Simulation summary

Formula & Theory & Remark & Result \\
\hline
HF assisted by trifluoroacetic acid at T = 260 °C and P = 20000 Pa & B3LYP-D3(BJ) & the pressure is the additive's, beside 1,000 Pa of HF & helper's saddle energy on nitride -0.45 eV; helper's saddle energy on oxide 0.26 eV \\
HF with O=C(O)CC(F)(F)F, 230 °C, 15000 Pa & PySCF (B3LYP, small basis) & the pressure is the additive's, beside 1,000 Pa of HF & helper's saddle energy on nitride -0.35 eV; helper's share of the nitride's rate 0.62; helper's saddle energy on oxide 0.05 eV; log10 of the selectivity for nitride 2.35 \\
HF with O=C(O)C(F)Cl as an additive (temperature 230 °C, pressure 5000 Pa) & PySCF (B3LYP, small basis) & the pressure is the additive's, beside 1,000 Pa of HF & helper's saddle energy on nitride -0.38 eV; helper's share of the nitride's rate 0.67; helper's saddle energy on oxide 0.04 eV; log10 of the selectivity for nitride 2.41 \\
HF with CC(F)(F)C(=O)O, 250 °C, 10000 Pa & B3LYP-D3(BJ) & the pressure is the additive's, beside 1,000 Pa of HF & helper's saddle energy on nitride -0.40 eV; helper's saddle energy on oxide 0.24 eV \\